First-principles data

monoclinic Ag₂SbGaTe₄ (C2) by r2SCAN => energy relative to the Fmm2 order 14.83 meV/atom